According to DFT (r2SCAN), Zn2EuBaO2Se2 in P3m1, no. 156 has an average QTAIM charge of Ba of 1.50 e, an average QTAIM charge of Eu of 1.57 e, an average QTAIM charge of Zn of 0.92 e, an average QTAIM charge of O of -1.38 e and an average QTAIM charge of Se of -1.07 e. According to DFT (r2SCAN), Y4Pd2Zn5 in P2/m has an average QTAIM charge of Y of 1.60 e, an average QTAIM charge of Pd of -1.39 e and an average QTAIM charge of Zn of -0.72 e. According to DFT (r2SCAN), Rb2Cu4Cm4S9 in C2/m, no. 12 has an average QTAIM charge of Rb of 0.82 e, an average QTAIM charge of Cu of 0.46 e, a Bader partial charge averaged over Cm sites of 1.81 e and an average QTAIM charge of S of -1.19 e. According to DFT (r2SCAN), the francium thallium lutetium fluoride Fr2TlLuF6 in Fm-3m, no. 225 has an average QTAIM charge of Fr of 0.93 e, an average QTAIM charge of Tl of 0.87 e, an average QTAIM charge of Lu of 2.32 e and an average QTAIM charge of F of -0.84 e.